Formula & Space group & Functional & Remark & Longest distance from Os to its first shell of neighbours [Å] \\
\hline
osmium technetium oxide OsTcO6 & P4/mmm, tetragonal & DFT (PBEsol) & doubtful & 1.859 \\